Calculated properties

Task: estimate the PET-OMAD-S+D3(BJ) (machine-learned potential) result for SrCaBi₄O₈ (Cm) (+2.4% equibiaxial strain in (100)).
Answer: strain energy per atom 5.394 meV atom⁻¹ and ⟨σ_∥⟩ (tension positive) 2.156 GPa

Task: estimate the r²SCAN result for Al₅P₄Sb (I4̄) (-4.5% equibiaxial strain in (001)).
Answer: strain energy per atom 39.01 meV atom⁻¹ and ⟨σ_∥⟩ (tension positive) -6.628 GPa